| Formula | Symmetry | Case | measured | Method | Remark | Surface energy per unit area [J/m2] |
|---|---|---|---|---|---|---|
| CuGa2SiN4 | P-6m2, #187 | (11-20) facet, 4.8 Å film | - | PBEsol | - | 1.90 |
| NaBi | P4/mmm, #123 | (110) facet, 12.0 Å film | - | PET-OMat-S (machine-learned potential) | - | 0.27 |
| LiI | P63mc | (10-10) surface, 4.0 Å film | - | PET-MAD-S 1.6+D3(BJ) (machine-learned potential) | - | 0.20 |
| scheelite-type YVO4 | - | (001) facet, 11.1 Å film | - | PBEsol | - | 0.77 |
| SnSi5C2 | Cm | (010) surface, 8.9 Å film | - | PET-OMAD-S (machine-learned potential) | - | 1.19 |
| triclinic RuP4 | - | (001) facet, 11.7 Å film | - | LDA | doubtful: it includes the strain energy of another functional's geometry | 1.88 |
| PdPtSi2 | Pmn2_1, #31 | (100) facet, 5.4 Å film | - | PBE | - | 1.35 |
| rutile-type SiO2 | - | (100) facet, 6.4 Å film | SiO2 (phase not stated): mean surface energy = 0.307 J/m² (silica) | SevenNet-0 (machine-learned potential) | - | 1.07 |
| SnC | Pnnm | (001) surface, 3.5 Å film | - | PBE | doubtful: it includes the strain energy of another functional's geometry | 0.40 |
| PbSnS2 | R-3m, #166 | (11-20) facet, 4.2 Å film | - | PBE | - | 0.12 |
| half-Heusler NiZnSb | - | (110) facet, 4.1 Å film | - | PBE | doubtful: it includes the strain energy of another functional's geometry | 1.02 |
| TaAl | R-3m, #166 | (11-20) facet, 7.3 Å film | - | PET-OMat-S (machine-learned potential) | - | 1.80 |
| CoAgCu3 | Imm2, #44 | (010) facet, 5.4 Å film | - | SevenNet-l3i5 (machine-learned potential) | - | 1.51 |
| Cr | Im-3m | (001) surface, 12.7 Å film | Cr (bcc, Im-3m): mean surface energy = 2.2 J/m² | MACE-MPA-0 (machine-learned potential) | - | 3.45 |
| MnP-type PtGe | - | (001) facet, 6.0 Å film | - | LDA | - | 1.39 |
| AuGaAl | F-43m, #216 | (110) facet, 4.3 Å film | - | PET-OMat-S (machine-learned potential) | - | 0.82 |
| CdZnSe2 | P3m1, #156 | (11-20) facet, 8.3 Å film | - | PET-MAD-S 1.6 (machine-learned potential) | - | 0.31 |
| Co4Pd | Immm, #71 | (010) facet, 3.5 Å film | - | EAM (force field) | - | 2.04 |
| AuCu3Sn4 | P-3m1, #164 | (10-10) facet, 10.8 Å film | - | PBE+D3(BJ) | doubtful: it includes the strain energy of another functional's geometry | 1.26 |
| hcp Fe | - | (10-10) facet, 8.5 Å film | Fe (δ, Im-3m): mean surface energy = 2.22 J/m² (high temperature, near melting point) | PBE | doubtful | 3.26 |
| AgAl3 | C2/m | (001) surface, 5.0 Å film | - | EAM (force field) | - | 1.07 |
| Zn5SSe4 | R3m, #160 | (11-20) facet, 6.0 Å film | - | PBE | - | 0.35 |
| rutile SnO2 | - | (110) facet, 16.8 Å film | - | PET-OMAD-S+D3(BJ) (machine-learned potential) | - | 1.52 |
| Ge2Sb2Te5 | Cm, #8 | (010) facet, 12.0 Å film | - | SevenNet-l3i5 (machine-learned potential) | - | 0.06 |